Computed values

r²SCAN predicts that an O atom (bonded to 3 Ga; 2.62 Å from the defect) at an O vacancy holding one H (charge -1; as H on metal; the missing O was bonded to 1 In, 1 Ga and 1 Zn; nearest metals Ga at 1.6 Å, Zn at 1.7 Å, In at 2.5 Å, Zn at 3.2 Å and Ga at 3.2 Å) in non-crystalline In–Ga–Zn oxide with [In]:[Ga]:[Zn] = 1:2:1 (remark: such values missed their lab check; a learned potential made the glass; metals trap two of the electrons, and in HSE06 such forms are almost never as stable as charge +1) has a ¹⁷O quadrupolar coupling constant C_Q of 4.95 MHz and an electric field gradient asymmetry parameter of 0.65.

PBEsol ΔSCF on HSE06 geometries gives a Ge atom (bonded to 4 O at 1.74 to 1.76 Å; 5.4 Å into the amorphous GeO2 from the interface) in a stack of Ge(001) with an overlayer of GeO₂ (remark: atoms' shifts narrowly missed their lab check; one small model of the interface; a final state kept from drawing electrons into an empty level; includes this model's interface dipole) a germanium 2p binding energy minus its average over the interior of the Ge layer of 2.12 eV, an initial-state ΔBE(Ge 2p) vs. mean line in the Ge interior of 0.14 eV and a screening contribution to the Ge 2p binding energy shift relative to the average in the interior of the Ge layer of 1.98 eV.

r²SCAN + one-dimensional multiphonon theory with HSE06 coupling predicts that P incorporated on the C sublattice next to P incorporated on the Si sublattice in 4H-SiC (hk configuration, C(h) and Si(k) sites, total magnetic moment 1 μ_B for q = +1 and 0 μ_B for q = 0) (remark: one charge is never the lowest (negative U); near or past the s-wave limit, so it only shows fast capture; such values missed their lab check badly, and real capture can be far faster) has a direct nonradiative multiphonon electron capture cross section at room temperature, initial charge state +1 of 2.5e-13 cm².

rev-vdW-DF2 gives Ti(CH₃)₂_ads + H_ads → Ti(CH₃)_ads + CH₄_ads on mixed Si/Ti-terminated C54-TiSi₂(131) (a < b < c) (remark: the saddle is only one stage's, and another may be higher; DFT didn't follow the whole path) a Ti-C bond length in the transition state (breaking bond) of 2.41 Å, a d(C–H) at the transition state for the incipient bond of 1.48 Å, a ν_imag of the transition state (magnitude, slab frozen) of 1120 cm-1, a q_Bader(ads) at the TS of 0.17 e and an E_ZPE(TS) − E_ZPE(IS) of -0.02 eV.

harmonic transition-state theory on RPBE//rev-vdW-DF2 predicts that the reaction Mo((CH3)3CN)2(NH3)* → Mo((CH3)3CNH)((CH3)3CN)(NH2)* on Mo/N-terminated β-Mo2N(001) (remark: the program warned about an electronic state) has a log10 kf(200 °C) in s⁻¹ of 2.5, a log10 kf(300 °C) in s⁻¹ of 4.2, a log10 kf(400 °C) in s⁻¹ of 5.4 and a log10(k_−1/s⁻¹), reverse step, T = 300 °C of 4.8.

r²SCAN on r²SCAN+rVV10 geometries predicts that the reaction Zn-O + H2S → Zn-SH + H-O of one molecule with one Zn-O bond in amorphous InGaZnO₄ network (at one 2.06 Å bond picked as typical, with the attacked Zn bonded to 5 O, and the leaving O to 1 Ga, 1 Zn and 2 In at angles of 95°, 104° and 125° to the bond) (remark: the same calculation in r2SCAN+rVV10 missed its lab check on reaction energies; a learned potential made the glass; other bonds change too; the search is unsure in glasses with a metal; the molecule falls apart with no barrier; includes a lasting rearrangement of the glass) has an energy of reaction from the separated gas molecule and glass, negative when energetically favored of 2.08 eV.

optB88-vdW on rev-vdW-DF2 geometries gives an ordered monolayer of the carboxylic acid C5H10O2 (R-COOH → RCOO* + ½ H2, R = butyl) on bare NiAl(110) surface (4.33 molecules/nm², 1 per cell) (remark: not checked against measurements) an energy change per molecule on reaction of the gas with the uncoated surface (negative if energy is released) of -2.07 eV.

r²SCAN predicts that a single Mo interstitial in amorphous SiOₓ, x = 1.75 (charge +2, Fermi level at the gap centre, ⟨lowest-energy site⟩ averaged over the simulation cells) (remark: not checked against measurements; the glass is a bond-switching model) has a solution energy relative to bulk Mo of 6.51 eV and a dissolution energy with respect to a free Mo atom of 0.90 eV.

r²SCAN gives Zn-on-Al substitutional defect near the amorphous Al₂O₃/amorphous InGa₃Zn₂O₈ heterointerface (distance to interface 2 = 2.0 Å, in a-Al₂O₃, O coordination number 4) (remark: one site in one model; shallow levels aren't counted) a stable charge state at the VBM of amorphous InGa₃Zn₂O₈ of 1 e and an equilibrium charge state at EF = EC in a-InGa₃Zn₂O₈ of -1 e.

PBEsol (partly with r²SCAN force constants) + T-matrix and Boltzmann transport gives C on Zn's site in zinc-blende ZnSe (F-43m) (neutral) (remark: the same calculation in r2SCAN missed its lab check; from a small supercell, whose images affect the defect strongly) a critical defect concentration for a 10% drop in κL at room temperature of 9.4e+18 per cm³ and a critical defect concentration for a 50% drop in κL at room temperature of 1.6e+20 per cm³.

PBEsol predicts that erbium- and tantalum-doped TiO₂ anatase (1 Er and 1 Ta in place of titanium in 16 formula units) (most stable ordering identified (P1), optimized at zero stress, undistorted anatase axes labeled so that a ≤ b, single-domain state at 0 K and fixed strain) (remark: the same calculation in r2SCAN+rVV10 missed its lab check; the cell is polar, so this may be a frozen ferroelectric's response) has a mean static relative permittivity of 53.1, an εs along a of 58.8, a total (electronic + ionic) dielectric constant along b of 71.5 and a c-axis static dielectric constant of 28.9.

HSE06 predicts that interstitial H near the interface of Al2O3 on Ge(001) (0.5 Å into the amorphous Al2O3 from interface 2, the lower (001) face of Ge against Al2O3, bonded to 1 O at charge +1, bonded to 1 O at charge -1) (remark: one site in one model; the H stays a proton, with its electrons on the stack's own atoms; not converged with the cell's size; this method missed its lab check; includes rebonding) has a ΔQ (+1/-1) of 10.6 amu^½ Å.